Simulation summary

compound	space group	system	method	remark	result	experiment
tetragonal Ag2HgSiTe4	I-4	temperature: 300, bands: hse06, carriers: electrons, doping: 19	r2SCAN's bands fitted to HSE06's (with spin-orbit coupling)	-	Eg used (HSE06+SOC) 0.88 eV	-
tetragonal ordered In0.8Ga0.2P	I-4	-	HSE06	-	net magnetic moment μ 0.00 Bohr magnetons per atom	-
trigonal KBaCu2Sb2 (10-12) surface	P-3m1	-	r2SCAN+rVV10	-	surface energy γ 0.66 J/m2	-
tetragonal ScAlZr12N16	P4/mmm	-	r²SCAN	-	reflectance contrast between polarisations at 555 nm 2 points	-
orthorhombic Lu2BeO4	Pnma	-	r²SCAN	-	V/N 12.3 Å3/atom	-
monoclinic HfSnO4	Pc	-	a fit to the RPA's screening (on r2SCAN's bands)	-	screening parameter 1.47 Å⁻¹	-
orthorhombic ZnPt3O6	Cmmm	-	r2SCAN+U	-	net magnetic moment μ 0.00 Bohr magnetons per atom	-
rhombohedral Ca3GeN3	R-3	-	r²SCAN	-	K0 82 GPa	-
tetragonal BeZnSn2As4	I-4	-	r²SCAN	-	density 5.35 g/cc; ΔE vs. competing phases 5 meV/atom; cohesive energy 3.14 eV/atom	-
tetragonal InAl2BiSb2	I-4m2	-	r2SCAN+rVV10, Reuss's bound at 300 K	-	r2SCAN Reuss-averaged bulk modulus at room temperature 48.8 GPa	-
half-Heusler LaPdBi	-	-	r²SCAN	-	K0 76 GPa	-
monoclinic (NF3)(CF4)	Pc	-	r2SCAN+rVV10	-	net magnetic moment μ 0.00 Bohr magnetons per atom	-
cubic Li3Mn4Co5Sb4	P-43m	-	r²SCAN	-	calculated band-gap energy 0.00 eV	-
3C-SiC	F-43m	(110) surface	r²SCAN	-	VBM depth below vacuum 5.66 eV	SiC (cubic, F-43m): ionisation energy = 7 eV (photoemission threshold)
monoclinic ScAlBr4Cl2 (001) surface	C2	-	r2SCAN+rVV10	-	VBM depth below vacuum 7.40 eV	-
triclinic Cu2(BF4)F3	P-1	-	r2SCAN+U+rVV10	-	V/N 12.2 Å3/atom	-
ScAl3N3	P3m1	-	r²SCAN	-	V/N 12.0 Å3/atom	-
rhombohedral Pt4Ge3Sb2Te3	R3	temperature: 300, bands: hse06, carriers: holes, doping: 19	AMSET without the carriers' screening of phonons (r2SCAN's bands fitted to HSE06's, with spin-orbit coupling)	-	AMSET thermopower at room temperature for 10¹⁹ cm⁻³ hole doping 281 uV/K; AMSET-calculated p-type power factor maximized over carrier concentration at room temperature 159.9 μW/(cm K²); AMSET best-axis power factor S²σ at optimal hole doping at room temperature 161.2 μW/(cm K²); p-type power factor anisotropy at room temperature (AMSET, best-axis peak over worst-axis value at the same doping) 1.0; ZT_max (p-type, T = 300 K, κph assumed) 1.81	-
orthorhombic ordered Cd0.5Zn0.5P2	Pna21	-	HSEsol	-	calculated Eg (direct) 1.99 eV; calculated SOC-corrected band gap 1.91 eV; density 3.94 g/cc; ΔE vs. competing phases 27 meV/atom	-
PrAg2Al3	P6/mmm	-	PBEsol	-	V/N 19.1 Å3/atom	-
hexagonal Mg3Al4C4S	P63/mmc	-	HSE06	-	calculated Eg (direct) 3.56 eV	-
zinc blende ZnO	-	temperature: 300	r²SCAN	-	c-axis lattice thermal conductivity at room temperature from the Boltzmann transport equation with r2SCAN 53.03 W/mK	ZnO (P63mc): thermal conductivity = 54 W/(m K) (single crystal, along c, 300 K)
trigonal Ti10Ta5C12 (2-1-12) surface	P31m	-	r²SCAN	-	surface energy γ 2.55 J/m2	-
Sm5Bi6	P4/nmm	no spin	r2SCAN+rVV10	4f levels left out	calculated band-gap energy 0.00 eV	-